## H2VO3 [C2/c], Ta substituting for V, 12.5% Ta
r2SCANh results
calculated energy gap between occupied and unoccupied states: 0.000 eV
total magnetization of the cell: 8 μ_B
max. atomic spin moment m_s: 1.081 μ_B